Computed values

Formula, Symmetry, Case, Method, Remark, Result
product complex of the gas-phase ligand exchange Sc(Me-amd)Cp2 + AlCl3 → ScCp2Cl + Al(Me-amd)Cl2, -, "singlet; Me-amd: N,N'-dimethylacetamidinate", r2SCAN-D4//ωB97X-D3(BJ), not checked against measurements, relative enthalpy ΔH at 298 K (isolated reactants taken as zero) -179.5 kJ mol⁻¹
slab of Pca2_1 Hf0.5Zr0.5O2(001) in contact on both sides with the Si face of short-circuited CoSi2(001) electrodes, -, "t = 12 cation layers, ordered alloy, fluorite CoSi2 strain-matched to the film, abrupt monodomain model, P = 0 for cubic fluorite", TASK on r2SCAN+rVV10 geometries, the same calculation in r2SCAN+rVV10 missed its lab check; the electrode is strained by up to 5.1%; includes any change in the interface's bonding, change in electron Schottky barrier height on polarization reversal (P away from minus toward the electrode) -0.05 eV
"fluorinated bixbyite In2O3(111), with 3.4 F per nm²", -, "ligand transfer F* + GaCl3 → Cl* + GaFCl2, which hands Cl to a top In atom (originally bonded to 3 O and 3 F), 1.78 nm² cell", ωB97M-V//r2SCAN+rVV10, r2SCAN+rVV10 missed its lab check on barriers; a higher saddle may lie on the way, ETS relative to the separated reactants -0.89 eV; reverse barrier from the adsorbed products 1.49 eV
amorphous InGaZnO4 slab bearing 6.9 OH per square nanometer of surface, -, "band of the symmetric Si-H stretch of SiH2 bonded to two O (one mode per cell) at the reacting site after the step O-SiH3* + H2O → O-SiH2(OH)* + H2 (earlier: SiH3(NiPr2) binds at O-H and loses NiPr2 as HNiPr2), A_cell = 1.2 nm²", rev-vdW-DF2, "not checked against measurements; one small patch, and a learned potential made the glass; the product may have lower forms", surface-normal component of the infrared intensity per cell 2.3 km/mol
Si, -, "Co at an interstitial site neighboring a substitutional In dopant, charge 0, spin 1, about C3v symmetry, nucleus: Si with 3 Si at 2.33 to 2.34 Å, 1 In at 2.59 Å and 1 Co at 2.80 Å, 2.8 Å from the atom with the most spin, mean of 3 alike", r2SCAN on HSE06 geometries, -, net spin within the atom's Voronoi cell 0.021 electrons
gas-phase oxidative addition Mo(EtCp)2 + HI → MoH(EtCp)2I, -, -, ωB97X-D3(BJ), -, "Hirshfeld charge of Mo in the first reactant 0.36 e; I–H interatomic distance for the bond undergoing reaction in the second reactant 1.61 Å; Mayer bond order in reactant 2 of the I–H bond involved in the reaction 0.99; q(I) (Hirshfeld, second reactant) -0.06 e"
amorphous In-Zn oxide (In:Zn = 5:1), -, "O atom (bonded to 3 In; to 4 In without the defect; 2.88 Å from the defect) at an O vacancy holding two H (charge 0; as two H on metals; the missing O was bonded to 2 In and 1 Zn; nearest metals Zn at 2.0 Å, In at 2.2 Å, In at 2.5 Å, Zn at 2.7 Å and In at 3.5 Å)", DFT (r2SCAN), not checked against measurements; a learned potential made the glass; includes a lasting rearrangement of the glass; with the core hole its sign may differ, initial-state contribution to the O 1s binding energy shift from the average over O atoms in the defect-free film -0.37 eV; defect-induced initial-state shift in the O 1s binding energy of the same atom -0.11 eV
bare monoclinic ZrO2(-111), -, "Cl atom (in Cl5W; bonded to W, and to Zr of the surface; one of 2 alike) of reacted WCl6 (split into Cl5W (on O and Zr) and Cl (on Zr)), coverage 0.75 per nm²", HSE06 ΔSCF on r2SCAN+rVV10 geometries, "not checked against measurements; other products may be lower; less sure, as electrons probably drifted into a level that the hole pulls down", chemical shift ΔEb of the chlorine 2p3/2 binding energy relative to chlorine bonded to tungsten in WCl6 vapour -1.21 eV
the reaction Al(CH3)I* → AlI* + CH3* on Al-terminated D023-ZrAl3(110), -, -, harmonic transition-state theory on RPBE//rev-vdW-DF2, -, "log10(k1/s⁻¹), forward step, T = 200 °C 8.1; log10(k1/s⁻¹), forward step, T = 300 °C 8.8; log10(k1/s⁻¹), forward step, T = 400 °C 9.3; log10(k_rev/s⁻¹) at 300 °C, per site at unit coverages 11.0"
"rearranged form of fluorinated α-Al2O3(1-102), with terminal F and bridging F, after adsorbing 4.9 HF per nm²", -, "removal of one surface atom as H2O(g), 1.22 nm² cell", HSE06//r2SCAN+rVV10, "not checked against measurements; a rebuilt layer, which a real surface needn't reach; an upper bound", "minimum removal energy over the sites sampled, any ligands coming from the surface 1.83 eV"
GaN, -, "Mn replacing Ga neighboring Cd replacing Ga, charge +1, spin 1, about Cs symmetry, nucleus: Cd with 4 N at 2.15 to 2.28 Å, part of the defect, 3.24 Å from the atom with the most spin", PBEsol on HSE06 geometries, the isotropic part lacks core polarization, isotropic hyperfine parameter a(¹¹¹Cd) -18.4 MHz; anisotropic ¹¹¹Cd hyperfine coupling constant b (A∥ = a + 2b) -2.84 MHz
amorphous GaZnO_x (Ga/Zn = 1/5), -, "O atom (bonded to 4 Zn; 3.57 Å from the defect) at interstitial H (charge +1; as a hydroxyl; nearest metals Zn at 2.4 Å, Zn at 2.5 Å, Zn at 2.6 Å, Zn at 2.6 Å and Ga at 2.8 Å)", HSE06 on r2SCAN geometries, such values missed their lab check; a learned potential made the glass, oxygen-17 quadrupolar coupling C_Q -2.44 MHz
amorphous SiO2 slab bearing 4.1 OH per square nanometer of surface, -, "loss peak (mostly the rock of CH3 bonded to N) in the infrared difference spectrum (after less before, reacting groups only, field normal to the surface, 20 cm-1 line width) of the step O-H* + (O)2Hf(NEtMe)2* → (O)3Hf(NEtMe)* + HNEtMe (earlier: Hf(NEtMe)4 binds at O-H and loses NEtMe as HNEtMe, then the grafted group loses NEtMe as HNEtMe to another O-H), A_cell = 1.5 nm²", r2SCAN+rVV10, "such values missed their lab check in r2SCAN+rVV10; one small patch, and a learned potential made the glass; the product may have lower forms", band position (harmonic approximation) 1233 cm⁻¹
a-In–Ga–Zn–O with cation ratio In:Ga:Zn = 1:4:1, -, "Zn atom (bonded to 4 O; 3.20 Å from the defect) at an O vacancy holding two H (charge 0; as two H on metals; the missing O was bonded to 3 Ga; nearest metals Ga at 2.1 Å, Ga at 2.3 Å, Ga at 2.9 Å, Zn at 3.0 Å and Ga at 3.2 Å)", DFT (r2SCAN), such values missed their lab check; a learned potential made the glass; includes a lasting rearrangement of the glass, electric quadrupole interaction constant C_Q(⁶⁷Zn) -19.2 MHz; EFG tensor asymmetry 0.22
single V atom on freestanding 1T-TiS2 monolayer with one S vacancy in the top S layer, -, -, RPBE on r2SCAN+rVV10 geometries, the same calculation in r2SCAN+rVV10 missed its lab check; a lower state that displaces an atom of the sheet isn't counted, "E_ads at the most favorable site, referenced to the isolated atom, positive for binding 3.89 eV; lowest-energy-site energy with respect to an adatom on the pristine monolayer 0.53 eV"
4H-SiC, P63mc, "C on Si's site next to P on Si's site, on the quasi-cubic site of Si and the quasi-cubic site of Si, net spin 0 μB at charge +1 and 1 μB at charge 0", DFT (r2SCAN), one charge is never the lowest (negative U); such values missed their lab check, "lattice relaxation energy in charge state +1, starting from the relaxed structure of charge state 0 1.07 eV; HR factor, q = +1, starting at the q = 0 geometry 16; effective phonon energy ħΩ in charge state +1, along the +1/0 configuration coordinate 66 meV; effective phonon energy ħΩ in charge state 0, along the +1/0 configuration coordinate 45 meV; luminescence band width at 0 K for capture of a hole by the defect with charge 0 0.38 eV"
amorphous Al2O3 on (-201) β-Ga2O3, -, Al atom (bonded to 4 O at 1.78 to 1.91 Å and 1 Al at 2.75 Å; 1.8 Å from the defect's centre; 4.0 Å into the amorphous Al2O3 from the interface) at an O vacancy (charge 0; 2.6 Å into the amorphous Al2O3 from the interface) in a stack, r2SCAN ΔSCF on HSE06 geometries, atoms' shifts narrowly missed their lab check; one small model of the interface; the glass has partly ordered; the frozen core made Al's shifts 12% off in test molecules, change in the same atom's Al 2p binding energy on introducing the defect -0.31 eV
polar orthorhombic (Pca21) Hf0.5Zr0.5O2 with Ba on 6.25% of the cation sites and W on 6.25% of the cation sites, -, "unstressed, one Hf14Zr14Ba2W2O64 SQS, uniform polarization inversion, polar → tetragonal → reversed polar", DFT-LDA, not checked against measurements; the tetragonal structure is distorted, "ferroelectric switching barrier 18.3 meV per formula unit; ΔE(reversed − initial), same dopant site occupancy -15.9 meV per formula unit; spontaneous polarisation along c, taken as half the switched charge 51.2 μC cm⁻²"
gas-phase ligand exchange MoO2(acac)2 + SiH(CH3)3 → MoH(O)2(acac) + Si(CH3)3(OC(CH3)(CHC(CH3)(O))), -, acac: acetylacetonate, transition-state theory with Eckart tunneling on ωB97M-V//ωB97X-D3(BJ), "not checked against measurements; part of the path wasn't followed, so the barrier may be higher", log10(k∞/cm³ molecule⁻¹ s⁻¹) at 100 °C -34.2; log10(k∞/cm³ molecule⁻¹ s⁻¹) at 200 °C -30.3; log10(k∞/cm³ molecule⁻¹ s⁻¹) at 300 °C -27.7; log10(k∞/cm³ molecule⁻¹ s⁻¹) at 400 °C -25.9
RuTi, "Pm-3m, No. 221", "vacancy-mediated Ca diffusion, on the Ti sublattice, in a pair with one Ti vacancy", DFT (r2SCAN), not checked against measurements; an upper bound; activation energies built on it missed their lab check, "3D migration barrier 2.60 eV; highest saddle-point energy for solute jumps, relative to the most stable solute–vacancy pair 1.39 eV"
clean TiN(100) surface, -, "ordered monolayer of the phosphonic acid C6H6F9O3P (R-PO(OH)2 → RPO3H* + ½ H2, R = 1H,1H,2H,2H-perfluorohexyl)", BEEF-vdW on rev-vdW-DF2 geometries, "not checked against measurements; a small difference, which magnifies errors", "ΔE per added molecule (2.80 → 3.20 molecules/nm², ΔE < 0 favorable) -4.7 eV; ΔE per added molecule (3.20 → 3.74 molecules/nm², ΔE < 0 favorable) -3.6 eV"
cerium-alloyed rutile TiO2 containing 1 Ce in place of Ti per 16 formula units, -, "stress-free, space group Fmm2, the ideal rutile cell's axes a ≤ b, single domain at 0 K and fixed strain", DFT-LDA, "the same calculation in r2SCAN+rVV10 missed its lab check; the rutile cell can't hold a distortion that may lower it; functionals disagree on how polar it is; the cell is polar, so this may be a frozen ferroelectric's response; its symmetry isn't settled; undoped rutile TiO2 comes out much too soft", "ΔD/(ε0 ΔE) along b between E = ±1 MV/cm 230; induced polarisation along the b axis at 1 MV/cm, in the stiffer sense 19.66 μC cm⁻²; charged energy density for a b-axis field of 1 MV/cm with the dielectrically stiffer polarity 6.84 J/cm³; field-induced polarization at 1 MV/cm along b in the softer sense 20.97 μC cm⁻²; energy storage density at 1 MV/cm along b, in the softer direction 7.35 J/cm³"
Zn2SnO4 (P4122) with 12.5% Ta substitution for Sn (1.5×10²¹ cm⁻³), -, "periodically repeated neutral dopants, lattice constants fixed at the undoped r2SCAN values, no SOC", HSE06 on r2SCAN geometries, not checked against measurements, dopant-induced energy shift of the lowest-lying state split from the valence-band edge -0.187 eV; spectral weight of the lowest sublevel of the split valence band edge 11 %; change in energy with doping of the next-to-lowest level arising from valence band edge splitting -0.065 eV; Bloch spectral weight of the second level of the split VBM in order of increasing energy 58 %; ΔE on doping of the third-lowest level into which the VB edge splits 0.027 eV; percentage spectral weight of the third-lowest split VBM level 21 %
the gas-phase ion-pair formation e⁻ + SnCl3(OSiH3) → SnCl2(OSiH3)⁺ + Cl⁻ + e⁻, -, -, CCSD(T)//ωB97X-D3(BJ), not checked against measurements, thermochemical threshold at 0 K 8.50 eV